Simulation summary

Formula; Functional; Remark; Minimum activation energy for surface diffusion by hopping [eV]
nickel adatom on platinum (111); GGA-PBEsol; the same calculation in r2SCAN+rVV10 missed its lab check on barriers; 0.251
sodium adatom on ruthenium (0001); r2SCAN+rVV10; "this method missed its lab check on barriers; the program warned about an electronic state"; 0.009
nitrogen adatom on aluminum (100); r2SCAN+rVV10; this method missed its lab check on barriers; 0.541